Relaxed structures from a DFT study of EtOH adsorbed on bare tetragonal SrTiO3(001), SrO-ended

They can include metastable forms and reference structures, such as a clean host or a free molecule. Learned potentials proposed many of the starting structures, and made any amorphous part.

A slab (C2H6O57Sr24Ti16), relaxed in r2SCAN+rVV10 with the first 40 atoms held:
105
Lattice="11.0046 0 0 0 11.0046 0 0 0 29" pbc="T T F"
O 5.495 0.001 5
O 10.998 0.001 5
O 2.754 2.752 5
O 8.257 2.752 5
O 5.495 5.503 5
O 10.998 5.503 5
O 2.754 8.255 5
O 8.257 8.255 5
Sr 2.751 0.003 5.193
Sr 8.253 0.003 5.193
Sr 5.499 2.754 5.193
Sr 11.001 2.754 5.193
Sr 2.751 5.505 5.193
Sr 8.253 5.505 5.193
Sr 5.499 8.256 5.193
Sr 11.001 8.256 5.193
Ti 5.501 0.002 6.918
Ti 11.003 0.002 6.918
Ti 2.749 2.753 6.918
Ti 8.252 2.753 6.918
Ti 5.501 5.505 6.918
Ti 11.003 5.505 6.918
Ti 2.749 8.256 6.918
Ti 8.252 8.256 6.918
O 4.061 1.313 6.957
O 9.564 1.313 6.957
O 1.31 1.441 6.95
O 6.812 1.441 6.95
O 4.188 4.064 6.958
O 9.69 4.064 6.958
O 1.437 4.192 6.951
O 6.939 4.192 6.951
O 4.061 6.816 6.957
O 9.564 6.816 6.957
O 1.31 6.943 6.95
O 6.812 6.943 6.95
O 4.188 9.567 6.958
O 9.69 9.567 6.958
O 1.437 9.694 6.951
O 6.939 9.694 6.951
Sr 2.8 0.004 8.936
O 5.505 0.009 8.912
Sr 8.191 0.004 8.924
O 2.694 2.697 8.925
O 8.273 2.717 8.919
Sr 5.506 2.75 8.926
Sr 10.999 2.804 8.932
O 0.012 5.505 8.911
Sr 2.744 5.513 8.92
O 5.528 5.528 8.889
Sr 8.251 5.494 8.919
Sr 0.004 8.195 8.929
O 2.715 8.274 8.919
Sr 5.495 8.251 8.919
O 8.249 8.257 8.904
O 0.045 0.049 8.971
O 6.823 4.072 10.85
O 4.078 4.203 10.754
O 9.569 9.697 10.845
Ti 10.995 10.994 10.815
Ti 5.49 0.001 10.933
O 6.934 1.318 10.89
O 4.176 1.429 10.88
Ti 8.27 2.746 10.948
Ti 2.763 2.759 10.947
O 1.307 4.06 10.887
O 9.562 4.192 10.857
Ti 0.004 5.484 10.937
Ti 5.498 5.494 10.874
O 1.427 6.822 10.892
O 6.932 6.824 10.852
O 4.181 6.942 10.851
O 9.684 6.933 10.867
Ti 8.246 8.241 10.901
Ti 2.748 8.266 10.942
O 6.816 9.575 10.871
O 4.069 9.686 10.867
O 9.709 1.423 10.974
O 1.297 9.587 10.953
O 1.406 1.295 11.118
Sr 5.519 2.788 12.646
Sr 2.805 5.513 12.64
Sr 8.234 5.496 12.631
Sr 5.503 8.229 12.63
Sr 10.969 8.194 12.665
Sr 8.198 10.956 12.658
Sr 2.801 0.024 12.791
Sr 0.063 2.778 12.779
O 8.219 2.807 12.837
O 2.944 2.959 12.785
O 5.49 5.495 12.797
O 10.979 5.492 12.838
O 2.797 8.236 12.838
O 8.228 8.23 12.809
O 5.491 10.99 12.838
O 10.687 10.684 13.023
H 0.148 0.156 13.747
O 1.218 1.208 14.409
H 3.783 1.66 15.104
H 1.705 2.959 15.399
C 1.68 1.855 15.543
C 3.092 1.419 15.919
H 3.121 0.338 16.092
H 1.019 1.682 16.412
H 3.454 1.915 16.825

A slab (C2H6O57Sr24Ti16), relaxed in r2SCAN+rVV10 with the first 40 atoms held:
105
Lattice="11.0046 0 0 0 11.0046 0 0 0 29" pbc="T T F"
O 5.495 0.001 5
O 10.998 0.001 5
O 2.754 2.752 5
O 8.257 2.752 5
O 5.495 5.503 5
O 10.998 5.503 5
O 2.754 8.255 5
O 8.257 8.255 5
Sr 2.751 0.003 5.193
Sr 8.253 0.003 5.193
Sr 5.499 2.754 5.193
Sr 11.001 2.754 5.193
Sr 2.751 5.505 5.193
Sr 8.253 5.505 5.193
Sr 5.499 8.256 5.193
Sr 11.001 8.256 5.193
Ti 5.501 0.002 6.918
Ti 11.003 0.002 6.918
Ti 2.749 2.753 6.918
Ti 8.252 2.753 6.918
Ti 5.501 5.505 6.918
Ti 11.003 5.505 6.918
Ti 2.749 8.256 6.918
Ti 8.252 8.256 6.918
O 4.061 1.313 6.957
O 9.564 1.313 6.957
O 1.31 1.441 6.95
O 6.812 1.441 6.95
O 4.188 4.064 6.958
O 9.69 4.064 6.958
O 1.437 4.192 6.951
O 6.939 4.192 6.951
O 4.061 6.816 6.957
O 9.564 6.816 6.957
O 1.31 6.943 6.95
O 6.812 6.943 6.95
O 4.188 9.567 6.958
O 9.69 9.567 6.958
O 1.437 9.694 6.951
O 6.939 9.694 6.951
Sr 2.808 0.008 8.929
O 5.503 0.011 8.911
O 2.725 2.721 8.919
Sr 5.49 2.747 8.92
O 8.303 2.7 8.924
Sr 11 2.802 8.937
Sr 2.753 5.498 8.918
O 5.48 5.528 8.889
Sr 8.254 5.51 8.926
O 10.999 5.504 8.912
Sr 11 8.195 8.924
O 2.742 8.255 8.905
Sr 5.51 8.255 8.919
O 8.282 8.279 8.919
Sr 8.201 11.002 8.932
O 10.959 0.045 8.971
O 6.799 4.079 10.758
O 4.182 6.937 10.848
O 1.305 9.569 10.848
Ti 0.011 10.998 10.816
Ti 5.519 0.008 10.936
O 6.947 1.308 10.886
O 4.184 1.432 10.888
Ti 2.737 2.752 10.943
Ti 8.244 2.766 10.945
O 1.315 4.069 10.872
O 4.059 4.186 10.851
O 9.571 4.182 10.879
Ti 5.51 5.501 10.874
Ti 11.003 5.493 10.933
O 1.431 6.816 10.873
O 6.934 6.825 10.851
O 9.688 6.939 10.886
Ti 2.763 8.25 10.901
Ti 8.258 8.274 10.948
O 6.811 9.564 10.861
O 4.069 9.689 10.867
O 1.42 1.297 10.953
O 9.578 9.715 10.973
O 9.711 1.412 11.115
Sr 5.49 2.807 12.641
Sr 2.776 5.507 12.631
Sr 8.216 5.523 12.647
Sr 5.507 8.237 12.632
Sr 0.047 8.2 12.658
Sr 2.809 10.973 12.666
Sr 8.225 0.071 12.777
O 2.772 2.798 12.838
Sr 10.973 2.807 12.795
O 8.045 2.942 12.784
O 0.009 5.494 12.839
O 5.506 5.495 12.797
O 2.776 8.229 12.809
O 8.201 8.22 12.837
O 5.509 10.985 12.837
O 0.319 10.688 13.021
H 10.838 0.146 13.742
O 9.809 1.229 14.411
H 8.996 3.674 15.133
H 7.965 1.45 15.333
C 9.06 1.566 15.524
C 9.283 3.012 15.955
H 10.339 3.176 16.19
H 9.278 0.904 16.383
H 8.692 3.278 16.836

A slab (C2H6O57Sr24Ti16), relaxed in r2SCAN+rVV10 with the first 40 atoms held:
105
Lattice="11.0046 0 0 0 11.0046 0 0 0 29" pbc="T T F"
O 5.495 0.001 5
O 10.998 0.001 5
O 2.754 2.752 5
O 8.257 2.752 5
O 5.495 5.503 5
O 10.998 5.503 5
O 2.754 8.255 5
O 8.257 8.255 5
Sr 2.751 0.003 5.193
Sr 8.253 0.003 5.193
Sr 5.499 2.754 5.193
Sr 11.001 2.754 5.193
Sr 2.751 5.505 5.193
Sr 8.253 5.505 5.193
Sr 5.499 8.256 5.193
Sr 11.001 8.256 5.193
Ti 5.501 0.002 6.918
Ti 11.003 0.002 6.918
Ti 2.749 2.753 6.918
Ti 8.252 2.753 6.918
Ti 5.501 5.505 6.918
Ti 11.003 5.505 6.918
Ti 2.749 8.256 6.918
Ti 8.252 8.256 6.918
O 4.061 1.313 6.957
O 9.564 1.313 6.957
O 1.31 1.441 6.95
O 6.812 1.441 6.95
O 4.188 4.064 6.958
O 9.69 4.064 6.958
O 1.437 4.192 6.951
O 6.939 4.192 6.951
O 4.061 6.816 6.957
O 9.564 6.816 6.957
O 1.31 6.943 6.95
O 6.812 6.943 6.95
O 4.188 9.567 6.958
O 9.69 9.567 6.958
O 1.437 9.694 6.951
O 6.939 9.694 6.951
Sr 2.754 0.005 8.927
O 5.529 0.037 8.919
O 10.956 0.057 8.925
Sr 0.048 2.749 8.936
O 2.746 2.744 8.912
Sr 5.44 2.75 8.923
Sr 2.744 5.508 8.918
O 5.506 5.502 8.904
O 10.976 5.485 8.918
Sr 8.257 5.564 8.929
O 2.768 8.23 8.889
Sr 10.998 8.248 8.921
Sr 5.5 8.265 8.919
O 8.257 8.254 8.911
Sr 8.249 10.956 8.933
O 8.289 2.703 8.97
Ti 8.242 2.765 10.815
O 6.817 4.062 10.848
O 4.18 6.935 10.848
O 1.327 9.556 10.76
O 4.072 9.687 10.846
Ti 5.519 0.008 10.948
O 1.424 1.326 10.884
O 4.182 1.436 10.886
Ti 2.739 2.753 10.933
O 1.318 4.074 10.871
O 4.065 4.184 10.867
O 9.551 4.171 10.945
Ti 5.495 5.518 10.901
Ti 11.002 5.494 10.94
O 1.429 6.817 10.856
O 6.932 6.826 10.871
O 9.68 6.936 10.887
Ti 2.747 8.265 10.875
Ti 8.257 8.275 10.937
O 6.812 9.568 10.862
O 9.562 9.698 10.884
Ti 0.012 11 10.95
O 6.956 1.331 10.979
O 9.658 1.458 11.114
Sr 2.753 5.528 12.631
Sr 0.053 8.245 12.64
Sr 5.481 8.262 12.632
Sr 2.766 10.971 12.647
Sr 5.448 2.803 12.658
Sr 8.221 5.565 12.663
Sr 0.046 2.735 12.783
O 2.744 2.769 12.837
O 0.037 5.522 12.837
O 5.472 5.528 12.809
O 2.743 8.263 12.798
O 8.234 8.266 12.838
O 0.189 10.801 12.788
O 5.461 10.951 12.837
Sr 8.319 10.982 12.781
O 7.941 3.075 13.021
H 8.417 2.606 13.746
O 9.46 1.54 14.411
H 1.081 1.562 15.172
H 10.211 10.991 15.546
C 10.008 1.076 15.597
C 0.321 1.77 15.936
H 0.175 2.855 15.991
H 9.318 1.218 16.45
H 0.727 1.439 16.895

A slab (C2H6O57Sr24Ti16), relaxed in r2SCAN+rVV10 with the first 40 atoms held:
105
Lattice="11.0046 0 0 0 11.0046 0 0 0 29" pbc="T T F"
O 5.495 0.001 5
O 10.998 0.001 5
O 2.754 2.752 5
O 8.257 2.752 5
O 5.495 5.503 5
O 10.998 5.503 5
O 2.754 8.255 5
O 8.257 8.255 5
Sr 2.751 0.003 5.193
Sr 8.253 0.003 5.193
Sr 5.499 2.754 5.193
Sr 11.001 2.754 5.193
Sr 2.751 5.505 5.193
Sr 8.253 5.505 5.193
Sr 5.499 8.256 5.193
Sr 11.001 8.256 5.193
Ti 5.501 0.002 6.918
Ti 11.003 0.002 6.918
Ti 2.749 2.753 6.918
Ti 8.252 2.753 6.918
Ti 5.501 5.505 6.918
Ti 11.003 5.505 6.918
Ti 2.749 8.256 6.918
Ti 8.252 8.256 6.918
O 4.061 1.313 6.957
O 9.564 1.313 6.957
O 1.31 1.441 6.95
O 6.812 1.441 6.95
O 4.188 4.064 6.958
O 9.69 4.064 6.958
O 1.437 4.192 6.951
O 6.939 4.192 6.951
O 4.061 6.816 6.957
O 9.564 6.816 6.957
O 1.31 6.943 6.95
O 6.812 6.943 6.95
O 4.188 9.567 6.958
O 9.69 9.567 6.958
O 1.437 9.694 6.951
O 6.939 9.694 6.951
Sr 2.751 0.009 8.926
O 5.498 0.002 8.913
O 10.985 0.025 8.89
Sr 5.497 2.695 8.922
Sr 0.007 2.752 8.919
O 2.777 2.775 8.919
O 8.247 2.751 8.904
O 0.001 5.513 8.911
Sr 2.7 5.5 8.93
Sr 8.308 5.511 8.928
O 2.8 8.204 8.924
O 8.228 8.225 8.918
Sr 5.498 8.303 8.938
Sr 10.991 8.25 8.921
Sr 8.255 11.001 8.919
O 5.459 5.548 8.969
O 9.686 1.436 10.85
O 6.807 4.062 10.842
Ti 5.514 5.496 10.817
O 1.296 9.58 10.762
Ti 0.005 0 10.876
O 1.433 1.322 10.854
O 6.936 1.312 10.874
O 4.187 1.438 10.886
Ti 8.263 2.749 10.901
Ti 2.755 2.772 10.947
O 1.308 4.062 10.863
O 9.57 4.188 10.867
Ti 0.015 5.511 10.935
O 1.448 6.809 10.886
O 9.689 6.937 10.887
Ti 2.741 8.271 10.943
Ti 8.237 8.254 10.946
O 6.815 9.57 10.875
O 4.067 9.687 10.879
O 9.561 9.691 10.851
Ti 5.5 10.997 10.932
O 4.073 4.214 10.966
O 6.928 6.796 10.951
O 4.212 6.915 11.112
Sr 2.713 0.018 12.647
Sr 8.279 0.005 12.632
Sr 0.005 2.738 12.633
Sr 10.994 8.308 12.642
Sr 5.546 2.698 12.659
Sr 8.309 5.472 12.667
O 2.703 2.723 12.839
O 8.278 2.729 12.809
O 0.009 5.485 12.837
Sr 2.722 5.579 12.764
Sr 5.458 8.32 12.801
O 8.278 8.3 12.838
O 2.552 8.438 12.786
O 0.004 10.996 12.8
O 5.508 10.997 12.84
O 5.814 5.181 13.006
H 5.325 5.672 13.713
O 4.369 6.77 14.419
H 2.483 6.88 15.262
H 3.357 4.518 15.546
C 3.553 6.691 15.53
C 3.641 5.332 16.225
H 3.784 7.476 16.273
H 4.669 5.145 16.544
H 2.987 5.279 17.1

A slab (C2H6O57Sr24Ti16), relaxed in r2SCAN+rVV10 with the first 40 atoms held:
105
Lattice="11.0046 0 0 0 11.0046 0 0 0 29" pbc="T T F"
O 5.495 0.001 5
O 10.998 0.001 5
O 2.754 2.752 5
O 8.257 2.752 5
O 5.495 5.503 5
O 10.998 5.503 5
O 2.754 8.255 5
O 8.257 8.255 5
Sr 2.751 0.003 5.193
Sr 8.253 0.003 5.193
Sr 5.499 2.754 5.193
Sr 11.001 2.754 5.193
Sr 2.751 5.505 5.193
Sr 8.253 5.505 5.193
Sr 5.499 8.256 5.193
Sr 11.001 8.256 5.193
Ti 5.501 0.002 6.918
Ti 11.003 0.002 6.918
Ti 2.749 2.753 6.918
Ti 8.252 2.753 6.918
Ti 5.501 5.505 6.918
Ti 11.003 5.505 6.918
Ti 2.749 8.256 6.918
Ti 8.252 8.256 6.918
O 4.061 1.313 6.957
O 9.564 1.313 6.957
O 1.31 1.441 6.95
O 6.812 1.441 6.95
O 4.188 4.064 6.958
O 9.69 4.064 6.958
O 1.437 4.192 6.951
O 6.939 4.192 6.951
O 4.061 6.816 6.957
O 9.564 6.816 6.957
O 1.31 6.943 6.95
O 6.812 6.943 6.95
O 4.188 9.567 6.958
O 9.69 9.567 6.958
O 1.437 9.694 6.951
O 6.939 9.694 6.951
Sr 2.809 0.008 8.929
O 5.503 0.011 8.911
O 2.725 2.721 8.919
Sr 5.491 2.747 8.92
O 8.303 2.7 8.924
Sr 11 2.802 8.937
Sr 2.753 5.498 8.918
O 5.48 5.528 8.889
Sr 8.254 5.509 8.927
O 10.999 5.504 8.912
Sr 11 8.194 8.924
O 2.742 8.256 8.904
Sr 5.51 8.255 8.919
O 8.282 8.279 8.919
Sr 8.201 11.002 8.932
O 10.959 0.045 8.971
O 6.799 4.08 10.758
O 4.181 6.936 10.848
O 1.306 9.569 10.848
Ti 0.011 10.998 10.816
Ti 5.52 0.007 10.937
O 6.946 1.309 10.887
O 4.183 1.431 10.888
Ti 2.737 2.752 10.943
Ti 8.244 2.766 10.947
O 1.315 4.07 10.872
O 4.06 4.185 10.851
O 9.572 4.181 10.879
Ti 5.51 5.501 10.874
Ti 11.003 5.493 10.933
O 1.431 6.817 10.872
O 6.934 6.825 10.851
O 9.687 6.938 10.886
Ti 2.763 8.25 10.901
Ti 8.258 8.274 10.948
O 6.811 9.564 10.861
O 4.069 9.688 10.867
O 1.419 1.298 10.953
O 9.579 9.714 10.973
O 9.71 1.411 11.115
Sr 5.49 2.807 12.64
Sr 2.776 5.507 12.631
Sr 8.216 5.523 12.647
Sr 5.507 8.236 12.632
Sr 0.047 8.2 12.658
Sr 2.81 10.973 12.666
Sr 8.226 0.069 12.778
O 2.771 2.798 12.838
Sr 10.976 2.805 12.793
O 8.046 2.944 12.785
O 0.01 5.495 12.838
O 5.506 5.495 12.797
O 2.776 8.229 12.809
O 8.2 8.22 12.837
O 5.51 10.985 12.838
O 0.32 10.688 13.022
H 10.844 0.148 13.745
O 9.804 1.222 14.41
H 9.186 3.737 15.115
H 8.015 1.586 15.387
C 9.118 1.629 15.541
C 9.458 3.063 15.935
H 10.532 3.158 16.126
H 9.323 0.971 16.405
H 8.924 3.386 16.833

A slab (C2H6O57Sr24Ti16), relaxed in r2SCAN+rVV10 with the first 40 atoms held:
105
Lattice="11.0046 0 0 0 11.0046 0 0 0 29" pbc="T T F"
O 5.495 0.001 5
O 10.998 0.001 5
O 2.754 2.752 5
O 8.257 2.752 5
O 5.495 5.503 5
O 10.998 5.503 5
O 2.754 8.255 5
O 8.257 8.255 5
Sr 2.751 0.003 5.193
Sr 8.253 0.003 5.193
Sr 5.499 2.754 5.193
Sr 11.001 2.754 5.193
Sr 2.751 5.505 5.193
Sr 8.253 5.505 5.193
Sr 5.499 8.256 5.193
Sr 11.001 8.256 5.193
Ti 5.501 0.002 6.918
Ti 11.003 0.002 6.918
Ti 2.749 2.753 6.918
Ti 8.252 2.753 6.918
Ti 5.501 5.505 6.918
Ti 11.003 5.505 6.918
Ti 2.749 8.256 6.918
Ti 8.252 8.256 6.918
O 4.061 1.313 6.957
O 9.564 1.313 6.957
O 1.31 1.441 6.95
O 6.812 1.441 6.95
O 4.188 4.064 6.958
O 9.69 4.064 6.958
O 1.437 4.192 6.951
O 6.939 4.192 6.951
O 4.061 6.816 6.957
O 9.564 6.816 6.957
O 1.31 6.943 6.95
O 6.812 6.943 6.95
O 4.188 9.567 6.958
O 9.69 9.567 6.958
O 1.437 9.694 6.951
O 6.939 9.694 6.951
O 5.485 0.032 8.919
Sr 8.241 0.007 8.921
O 0.057 0.053 8.924
Sr 5.559 2.746 8.928
O 8.246 2.742 8.911
Sr 10.951 2.757 8.931
O 0.036 5.479 8.919
O 5.501 5.503 8.905
Sr 8.261 5.504 8.919
Sr 2.746 5.564 8.923
Sr 0.001 8.249 8.927
O 8.223 8.231 8.888
O 2.737 8.254 8.912
Sr 5.504 8.26 8.919
Sr 2.747 10.956 8.937
O 2.697 2.709 8.971
Ti 2.76 2.76 10.815
O 4.055 4.189 10.845
O 9.685 6.934 10.847
O 9.55 9.679 10.754
Ti 5.488 0.002 10.943
O 6.935 1.321 10.891
O 9.698 1.446 10.882
O 4.171 1.457 10.948
Ti 8.27 2.746 10.936
O 6.819 4.069 10.87
O 9.561 4.194 10.857
Ti 0.004 5.484 10.949
Ti 5.514 5.508 10.901
O 1.434 6.819 10.891
O 6.933 6.821 10.852
O 4.182 6.942 10.868
Ti 2.749 8.265 10.934
Ti 8.261 8.257 10.874
O 1.318 9.576 10.884
O 6.81 9.572 10.855
O 4.066 9.689 10.867
Ti 10.995 10.992 10.945
O 1.324 4.043 10.979
O 1.458 1.341 11.118
Sr 8.259 5.521 12.632
Sr 10.965 8.235 12.647
Sr 5.525 8.25 12.631
Sr 8.241 10.95 12.641
Sr 5.561 2.783 12.666
Sr 2.8 5.557 12.658
Sr 10.975 2.681 12.778
O 8.264 2.773 12.837
O 5.522 5.529 12.809
O 10.945 5.539 12.838
O 2.768 8.263 12.839
O 8.262 8.264 12.797
O 10.792 10.816 12.783
Sr 2.723 10.952 12.795
O 5.518 10.962 12.838
O 3.072 3.066 13.022
H 2.585 2.607 13.743
O 1.549 1.522 14.411
H 0.802 10.058 15.132
H 10.708 1.248 15.312
C 0.798 1.166 15.517
C 1.059 10.733 15.954
H 2.117 10.602 16.201
H 0.988 1.835 16.376
H 0.467 10.451 16.829
